Calculated properties

SbAlTe$_3$ (010) (P2$_1$/m, monoclinic), t$_{film}$ = 4.0 Å
functional: DFT-HSE06
theoretical smallest direct gap: 2.366 eV

NiSbAs (100) (Pmn2$_1$, orthorhombic), t$_{film}$ = 9.3 Å
functional: WC
work function: 4.73 eV